Computed values

Task: estimate the optB86b-vdW on r2SCAN geometries result for vacancy-assisted rhodium migration in platinum dialuminide (PtAl2) (Fm-3m) (on the Al sublattice, in a pair with one Al vacancy) (remark: not checked against measurements).
Answer: solute-vacancy binding energy (positive if they attract) 0.92 eV

Q: What does r2SCAN ΔSCF on r2SCAN+rVV10 geometries give for an O atom (bonded to Mo) of intact adsorbed MoO2Cl2 on amorphous Ta2O5 bearing 4.7 OH groups per square nanometer (at a coverage of 0.79/nm²) (remark: its lab check passed, but had no case like this; one small patch, and a learned potential made the glass; the surface is metastable, as it has a lower form)?
A: The core-level O 1s binding energy (from the vacuum level of the adsorbate-free surface, calibrated to one measured line) is 536.14 eV, the core-level O 1s binding-energy shift (relative to the substrate's own line) is 0.91 eV, the initial-state part of the O 1s shift (relative to the substrate's own line) is 1.15 eV and the final-state (screening) part of the O 1s shift (relative to the substrate's own line) is -0.24 eV.